Calculated properties

With r2SCAN, we obtain for Co2MnTaB6 (No. 38) (no spin) a shear modulus of 162 GPa and a Young's modulus of 413 GPa.

With r2SCAN, we obtain for NiCuKSe2 (No. 119) a largest atomic moment of 1.04 μB, a magnetisation of 0.00 T, a size of the spin polarisation at Fermi level of 0.0 % and a lead of parallel spins over the best other order of -25 meV per magnetic atom.

Calculations on NiNa3F6 (No. 12) with r2SCAN+U (remark: the magnetic order is undecided) yield a largest atomic moment of 1.74 μB, a magnetisation of 0.09 T and a lead of parallel spins over the best other order of 0.0 meV per magnetic atom.

Calculations on ZnNi2F6 (P42/mnm) with r2SCAN, at 300 K with vibrations yield a volume at 300 K with vibrations by r2SCAN of 11.33 Å³ per atom.

Calculations on tetragonal spinel Mn2ZnO4 with r2SCAN yield a magnetic moment of 0.0 μB per atom.

With HSE06, we obtain for RbCu2Cl3 (Cmcm) a magnetic moment of 0.0 μB per atom.

Calculations on Tb2O3 (C2/m) with PET-OMat corrected by r2SCAN, by classical dynamics yield a mean linear thermal expansion from 300 K to 1200 K in dynamics under a potential corrected by DFT of 11.1 10⁻⁶/K.

Calculations on V2Rb3F9 (No. 160) with r2SCAN+U yield a formation energy of -3.2 eV per atom.

With PBE, we obtain for Zn2VTi2Sc (No. 123) a formation energy of -0.2 eV per atom.

Calculations on Rh3YB2 (No. 191) with r2SCAN yield a bulk modulus of 226 GPa.

Calculations on LaOs2O6 (P21/m) with r2SCAN yield a volume of 13 Å³ per atom.

With rev-vdW-DF2, we obtain for (C4H4N2)(C2I2) (No. 12) a calculated least direct gap of 2.32 eV.

With r2SCAN+U, we obtain for VGa2La2O7Br (No. 100) a volume of 15 Å³ per atom.

With PBE, we obtain for Co3Mn2CeP3 (No. 63) a volume of 13 Å³ per atom.

With a test of r2SCAN+rVV10's magnetic order (no splitting calculated), we obtain for ScFeLiS3 (No. 12) a mean altermagnetic splitting in HSE06 of 0.000 eV.

Calculations on Na8Li25F33 (P-3m1) with r2SCAN+rVV10 yield a density of 2.81 g/cm³, an energy above competing phases of 31 meV/atom and a cohesive energy of 4.31 eV/atom.

With r2SCAN, we obtain for Li2FeI4 (P-42m) a magnetic moment of 0.0 μB per atom.

With r2SCAN+U+V (U and V by linear response), we obtain for CrMn2Br6 (No. 58) (element: Cr) a largest moment of an atom by r2SCAN+U+V of 4.58 μB.

With rev-vdW-DF2, we obtain for La2GeBr2 (No. 166) a magnetic moment of 0.0 μB per atom.

Calculations on BiMn2Sr2As3 (No. 8) with r2SCAN yield a volume of 25 Å³ per atom.

Calculations on Ga2Ru3W (No. 12) with r2SCAN yield a magnetic moment of 0.0 μB per atom.

Calculations on SnP2Se6 (No. 5) with r2SCAN+rVV10 yield a density of 4.56 g/cm³, an energy above competing phases of -45 meV/atom and a cohesive energy of 3.21 eV/atom.

Calculations on PtNiMn2 (No. 123) with r2SCAN yield a largest atomic moment of 3.85 μB, a magnetisation of 0.00 T, a size of the spin polarisation at Fermi level of 0.0 % and a lead of parallel spins over the best other order of -117 meV per magnetic atom.

Calculations on AuCuI4 (No. 13) with HSE06 yield a formation energy of -0.2 eV per atom.

Calculations on Mn3Cu4CaO12 (No. 204) with r2SCAN yield a magnetic moment of 0.0 μB per atom.

Calculations on β-Co2As2O7 (C2/m) with PBEsol+DMFT at 600 K, paramagnetic yield a largest instantaneous local moment along one axis by DMFT of 2.93 μB, a paramagnet's largest lasting local moment along one axis by DMFT of 2.9 μB and a gap of the paramagnet by DMFT of 3.2 eV.

With r2SCAN, we obtain for Lu2B4O12C2 (No. 5) a density of 4.34 g/cm³, an energy above competing phases of 107 meV/atom and a cohesive energy of 6.66 eV/atom.

With r2SCAN+rVV10, we obtain for AgCsTe (No. 139) a volume of 49 Å³ per atom.

With r2SCAN, we obtain for PbInTi6 (No. 123) a largest atomic moment of 0.76 μB, a magnetisation of 0.05 T and a size of the spin polarisation at Fermi level of 28 %.

With PBE, we obtain for GaPd2Lu (No. 225) a density of 10.81 g/cm³, a cohesive energy of 4.37 eV/atom and a states at Fermi level of 0.47 per eV per atom.

Calculations on BF3 (P3121) with r2SCAN+D4 yield a magnetic moment of 0.0 μB per atom.

Calculations on NbBS (No. 164) with r2SCAN+rVV10 yield a volume of 14 Å³ per atom.